With DFT (PBEsol), we obtain for the (11-20) surface of GaSiO3 (space group P-31m) (7.0 Å film) a surface formation energy of 1.2 J/m^2.
Calculations on monoclinic AgAuPd (100) (space group C2) (film thickness 9.2 Å) with HSE06 hybrid DFT (remark: doubtful) yield a DOS within ~0.2 eV of EF of 0.252 states/eV per atom.
Calculations on the (001) surface of Rh5CuAl6 (space group Immm) (19.1 Å film) with rev-vdW-DF2 yield a WF of 5.0 eV.
With HSE06 hybrid DFT, we obtain for Si substituting for Sb in SnSb3 (space group R-3m) (1 in 24) a DOS within ~0.4 eV of EF of 0.273 states/eV per atom.
Calculations on monoclinic Ga2Ge2TeS (space group P2/m) with r2SCAN+D3(BJ) yield a formation energy from the elements of -0.4 eV atom⁻¹.
Calculations on Zr substituting for U in UReB3 (space group P63/mmc) (1 in 6) with HSE06 hybrid DFT (remark: doubtful: it includes the strain energy of another functional's geometry) yield a substitution energy E_sub of -0.1 eV.
With HSE06 hybrid DFT, we obtain for the (100) surface of Ca2AsH (space group P4/nmm) (4.4 Å film) a theoretical direct band gap of 2.639 eV.
Calculations on Ti substituting for Sc in Lu2ScAlO6 (space group C2/m) (1 in 4) with HSE06 hybrid DFT yield a substitution energy E_sub of 1.4 eV.
Calculations on Ca substituting for Ba (site 2 of 2) in Ba3Fe2AlO9 (space group P-3m1) (1 in 9) with DFT (PBEsol) (remark: doubtful: the cells may differ in a second way, such as a distortion that only some of them made, so their differences needn't come from the stated change) yield a substitution energy E_sub of -0.1 eV.
With OFR2, we obtain for monoclinic BiLa4As2Se (space group P2/m) a DOS within ~0.4 eV of EF of 0.332 states/eV per atom.
With DFT (PBEsol), we obtain for Ba4LaO5 (space group I4) a DOS within ~0.4 eV of EF of 0.212 states/eV per atom.
With r2SCAN+SOC, we obtain for the point defect Nb_V (site 3 of 3) in trigonal V10Si6C (space group P-31m) (substitution level 1/20) a substitution energy E_sub of -0.2 eV.